Computed values

Compound	Symmetry	System	Functional	Result
SnPb₂Ge₃	I-4m2	+1.5% (001) biaxial strain	PET-MAD-S 1.6 (machine-learned potential)	average volume per atom 32 Å³ per atom
Zn₂SSe	P-4m2	+0.8% (110) biaxial strain	PET-OMat-S+D3(BJ) (machine-learned potential)	frequency of the lowest Γ-point optical mode (negative values denote imaginary frequencies) 75.96 cm^-1
NaMgBi	P4/nmm	-	r2SCAN	average volume per atom 29 Å³ per atom
Se	Pm-3m	+1.2% biaxial strain in the (001) plane	MACE-MPA-0 (machine-learned potential)	strain-induced change in total energy 1.981 meV per atom; avg. in-plane stress (+ = tension) 1.157 GPa